formula & symmetry & system & theory & remark & surface energy [J m⁻²] \\
\hline
Cr3Si-type PtTi₃ (100) surface & - & - & r2SCAN & - & 2.2 \\
Co₁₉Si₈B₄ (100) surface & C2, #5 & - & r2SCAN & - & 2.5 \\
lithium lanthanum copper oxide LiLa₄CuO₈ & Cmmm, #65 & (100) surface & r2SCAN & - & 1.1 \\
Mg3CdO4 & Pmn21 & (210) surface & r2SCAN+rVV10 & - & 1.4 \\
K₂GeSe₃ (111) surface & P1̄, #2 & - & r2SCAN+rVV10 & perhaps lowered by a distortion & 0.2 \\
Hf2NbIn & Cmcm & (110) surface & r2SCAN & - & 1.7 \\
(C₄H₄N₂)(C₂I₂) & P1̄, #2 & (1̄11) surface & r2SCAN+rVV10 & - & 0.2 \\
chalcopyrite silver indium ditelluride (101) surface & - & - & r2SCAN & - & 0.3 \\
Mn3Si2Se6 & P-31c & (10-12) surface & r2SCAN & - & 0.4 \\
CaCdGe & P-62m & (21-31) surface & r2SCAN & - & 0.9 \\
cesium rubidium oxide Cs₂Rb₂O & Pbam, #55 & (001) surface & r2SCAN+rVV10 & perhaps lowered by a distortion & 0.1 \\
AlVO3 & R-3 & (11-23) surface & r2SCAN & - & 1.8 \\
Sc3SnC & Pm-3m & (310) surface & r2SCAN & - & 1.7 \\
holmium aluminum chloride HoAl₃Cl₁₂ & P3₁12, #151 & (101̄2) surface & r2SCAN+rVV10 & perhaps lowered by a distortion & 0.2 \\
half-Heusler SnPtZr (111) surface & - & - & r2SCAN+rVV10 & - & 1.9 \\
NaPrPb intermetallic & Pnma, #62 & (111) surface & r2SCAN & - & 0.7 \\
NaYSe₂O₆ (120) surface & Pna2₁, #33 & - & r2SCAN & - & 0.4 \\
magnesium beryllium sulfide MgBeS₂ & I4̄2d, #122 & (102) surface & r2SCAN & - & 0.6 \\
CaGe₃Se₄ (213̄1) surface & R3m, #160 & - & r2SCAN & - & 0.3 \\
MgIn₂S₄ (magnesium thioindate) & P4₁22, #91 & (211) surface & r2SCAN+rVV10 & - & 0.7 \\
Sc4Te3 & Cmmm & (010) surface & r2SCAN & - & 0.2 \\
GeO2 & Pa-3 & (201) surface & r2SCAN & - & 1.1 \\
fresnoite (TiBa₂Si₂O₈) & - & (001) surface & r2SCAN & may be polar & 1.1 \\
NdRb₂As₅O₁₅ (010) surface & Cc, #9 & - & r2SCAN & - & 0.6 \\
scandium hafnium tantalum germanide ScHf₄TaGe₄ & P4/m, #83 & (100) surface & r2SCAN & - & 1.6 \\
AlZnAsS (010) surface & Pmn2₁, #31 & - & r2SCAN & - & 0.5 \\
zinc aluminum telluride Zn₃Al₂Te₆ & R3, #146 & (112̄0) surface & r2SCAN & - & 0.4 \\
titanium aluminum silicide Ti₂AlSi₃ & Amm2, #38 & (115) surface & r2SCAN & - & 1.8 \\
Mg₃Fe₈Cd intermetallic & R3m, #160 & (022̄1) surface & r2SCAN & - & 1.7 \\
Cu₂CaSiTeSe₃ (110) surface & Cm, #8 & - & r2SCAN & - & 0.4 \\
TbFeO₃ (terbium orthoferrite) & R3̄, #148 & (101̄1) surface & r2SCAN+U & - & 1.1 \\
Sc₄ZnAl₃ intermetallic & R3̄m, #166 & (011̄2) surface & r2SCAN & - & 1.6 \\